Computed values

At the DD-PBE0 on HSE06 geometries level, F on O's site next to La on Zr's site in monoclinic ZrO2 (P21/c) (charge +1, spin 1/2, on the O site with 3 Zr at a mean 2.09 Å, about C1 symmetry, nucleus: Zr with 7 O at 2.03 to 2.47 Å, 2.06 Å from the atom with the most spin) (remark: a lower, rearranged state exists) shows a quadrupole interaction constant eQV_zz/h for zirconium-91 of 29.2 MHz and a Voronoi atomic spin population ρ of -0.015 electrons.